## full-Heusler ScPd₂Sn
RPA@r2SCAN results
energy of formation: -0.9 eV/atom

## Cd₄Sb₃AsBr₄ (Cm)
HSE06+D3(BJ) results
energy of formation: -0.5 eV/atom

## Al2B3P5 (Imm2)
DFT-HSE06 results
remark: doubtful: it includes the strain energy of another functional's geometry
energy of formation: -0.4 eV/atom

## VPtTe₄ (P3̄m1)
rVV10 results
energy of formation: -0.3 eV/atom

## Sc₂RhPt (P4/mmm)
r2SCAN-L results
energy of formation: -1.1 eV/atom

## NaBiTi₂O₆ (Imm2)
MACE-MPA-0 (machine-learned potential) results
energy of formation: -2.6 eV/atom

## BaAuSn (P6̄m2)
RPA@r2SCAN results
remark: doubtful: it includes the strain energy of another functional's geometry
energy of formation: -0.7 eV/atom

## Cs₂PdBr₄ (I4/mmm)
AM05 results
energy of formation: -1.3 eV/atom

## K₂ThPbSeS₃ (Pm)
PET-OMat-S (machine-learned potential) results
energy of formation: -1.4 eV/atom

## Zn₂GaNO₂ (Cmc2₁)
DFT-r2SCAN results
energy of formation: -1.3 eV/atom

## K₂LiAs (R3m)
DFT-r2SCAN results
energy of formation: -0.5 eV/atom

## Li₄SrN₂ (I4₁/amd)
PBEsol+D3 results
energy of formation: -0.7 eV/atom